DFT results

PBEsol on HSE06 geometries predicts that interstitial Sc in diamond cubic Si in Fd-3m (charge +1, spin 1, about C3v symmetry, nucleus: Si with 4 Si at 2.32 to 2.49 Å and 1 Sc at 2.51 Å, 2.51 Å from the atom with the most spin, mean of 3 alike) (remark: the ground state is unsure; the isotropic part lacks core polarization) has a Si-29 contact hyperfine constant of -29.8 MHz and a ²⁹Si anisotropic HFCC A<sub>aniso</sub> (A∥ = A<sub>iso</sub> + 2A_aniso) of -0.83 MHz.

ωB97M-V//r2SCAN+rVV10 predicts that the reaction O-H* + O-Ti(OiPr)3* → (O)2Ti(OiPr)2* + iPrOH (later ligand exchange; following O-H* + Ti(OiPr)4 → O-Ti(OiPr)3* + iPrOH; the grafted Ti is bonded to one O and one OH of the surface) on hydroxylated anatase TiO<sub>2</sub>(001) with 4.7 terminal OH/nm² (surface supercell of 1.28 nm²) (remark: not checked against measurements) has a reaction energy including product desorption of 1.49 eV, an overall reaction energy to separated products, best site found of 0.59 eV, an E<sub>rxn</sub>, adsorbed final state, no desorption of 0.10 eV and a desorption energy E<sub>des</sub> (gaseous product) of 1.39 eV.

ωB97M-V//ωB97X-D3(BJ) gives gaseous PCl(OiPr) (name: chloro(isopropoxo)phosphorus) (remark: not checked against measurements) an AIE of 7.12 eV.

rev-vdW-DF2 predicts that Ir(CH<sub>2</sub>CHCH<sub>2</sub>)<sub>2</sub>(CH<sub>2</sub>CCH<sub>2</sub>)/Ir(111) has a shortest Ir(adsorbate)–Ir(surface) bond length of 2.59 Å, a nearest surface Ir distance from adsorbate C of 2.12 Å, a max. Ir-C bond length (adsorbate) of 2.19 Å and a r<sub>max</sub>(C–C), adsorbate-internal bonds of 1.50 Å.

r2SCAN with HSE06 band edges gives a Ru-on-Ti substitution in macedonite (TiPbO<sub>3</sub>) (atoms exchanged with reservoirs of the pure elements) (remark: not checked against measurements) an E<sub>form</sub> (E<sub>F</sub> at midgap) of 7.43 eV and a defect charge state q (E<sub>F</sub> at midgap) of 0.00 e.

HSE06 on r2SCAN geometries gives an O atom (bonded to 2 Ga and 2 Zn; 2.46 Å from the defect) at interstitial H (charge +1; as a hydroxyl; nearest metals Ga at 2.2 Å, Ga at 2.5 Å, Ga at 2.7 Å, In at 2.8 Å and Ga at 3.3 Å) in amorphous In-Ga-Zn oxide (In:Ga:Zn = 2:2:1) (remark: such values missed their lab check; a learned potential made the glass) a C_Q(¹⁷O) of -2.95 MHz.

rev-vdW-DF2//r2SCAN+rVV10 gives the reaction HfCp(NMe2)3 → C11H22HfN3* + H* (by C-H scission; HfCp(NMe2)3 = (cyclopentadienyl)tris(dimethylamido)hafnium) at a full inhibitor layer of 1-hexyne (bound by BuCCH → C6H9* + ½ H2; 6.3 per nm²) on bare Ru(0001) (1.57 nm² cell) (remark: not checked against measurements; from a constrained structure, not a true saddle) a transition-state level, with the zero of energy at the separated reactants of 8.44 eV, an activation barrier from the adsorbed state of 8.97 eV and a shift of the transition-state energy by the inhibitor, inhibited less uninhibited surface, each at its best site of 10.77 eV.

ωB97M-V/C-PCM//B3LYP-D4 predicts that the aqueous cleavage of the Hf-O bond of Hf(OH)3-OAl(OH)2(H2O) (a cluster model of doped or mixed HfO2) by HF2⁻ (3 additional explicit H₂O, etchant at 1 mol L⁻¹, path starting with binding of the new group at the metal center) (remark: this method missed its lab check; the change with temperature is unreliable; the metal has fewer neighbors than in many solids, so may react far more easily than its film; the metal may hold too few waters; ωB97M-V's barriers on metals are below measured ones; forms with a further bridge, which can be much lower, were left out) has a log10 of the pseudo-first-order Eyring rate constant per bond in s⁻¹ at 80 °C and 1 mol/L etchant of 2.1.

optB88-vdW//rev-vdW-DF2 gives the reaction Ta(N(CH3)2)5* → Ta(CH3NCH2)(N(CH3)2)4* + H* on Si-terminated TaSi2(10-12) (remark: the same calculation in rev-vdW-DF2 missed its lab check; the barrier may be too low, as DFT didn't follow the whole path) a transition-state energy relative to the adsorbed reactant of 0.45 eV and a TS energy vs. gas-phase reactant of -0.74 eV.

ωB97X-D3(BJ) gives gaseous WMe6⁻ (doublet, anion of: hexamethyltungsten) a Hirshfeld charge of the tungsten atom of 0.49 e, a q<sub>Hirshfeld</sub> per Me ligand of -0.25 e, a Hirshfeld spin density on W of 0.85 and a Hirshfeld spin population of each methyl group bound to the central atom of 0.03.

DD-PBE0 on HSE06 geometries predicts that a vacancy of Hf next to interstitial H in HfSiO4 in I41/amd (charge 0, spin 1/2, about C1 symmetry, nucleus: Hf with 8 O at 2.11 to 2.26 Å, 4.59 Å from the atom with the most spin) (remark: this charge is never the stable one) has a ∫(ρ↑ − ρ↓) dV over the atom's Voronoi cell of -0.001 electrons.

ωB97M-V//r2SCAN+rVV10 predicts that the reaction CH3* + H* → CH2* + H2(g) (elimination from an adsorbed fragment; the group's H leaves with the other site's H, and its C atom bonds to that site) at an atom of a step's edge and the lower terrace's nearest (Si-CH3 and C-H) on stepped (000-1) surface of 4H-SiC (bilayer step height), all other surface sites capped by H (surface supercell of 2.62 nm²) (remark: not checked against measurements) has a reaction energy including product desorption of 2.67 eV, an E<sub>rxn</sub>, adsorbed final state, no desorption of 2.61 eV and a desorption energy E<sub>des</sub> (gaseous product) of 0.06 eV.